Calculated properties

| compound | space group | case | functional | result | measured |
|---|---|---|---|---|---|
| PtNiGeSi | Pm | - | GGA-PBEsol | N(E) within ~0.2 eV of E$_F$ 0.264 states/eV per atom | - |
| CsCl-type TiRu | - | -0.75% strain applied along the [111] axis | HSE | theoretical VBM–CBM gap 0.00 eV | unstrained TiRu (B2, Pm-3m): band gap = 0 eV (a metal, no gap) |